First-principles data

| Compound | Space group | System | Method | Remark | Result |
|---|---|---|---|---|---|
| (001) CaPd4P2 surface | P42/mnm, No. 136 | 5.5 Å thin film | HISS | doubtful: it includes the strain energy of another functional's geometry | surface energy 1.19 J/m² |
| SrGa4O7 | C2/c | Zn substituting for Ga (site 1 of 2), 1 in 8 | DFT-r2SCAN | - | lattice constant a 13.56 Å; lattice constant b 9.307 Å; lattice constant c 5.673 Å; mean distance from the doped site to its 4 nearest neighbours 1.937 Å; change in volume per atom 0.669 % |
| Li2NbO3 | C2/m, No. 12 | point defect Mg_{Li} (site 3 of 3), 1 out of 12 | r2SCAN+D3(BJ)-ATM | doubtful: it includes the strain energy of another functional's geometry | substitution energy -0.12 eV |
| Sr3Ir4Sn4 | I-42m, No. 121 | neutral point defect Ir_{Sn}, calculated in a cell of 33 atoms | vdW-DF-C09 | - | density of states within about 0.4 eV of the Fermi level 0.457 states/eV per atom |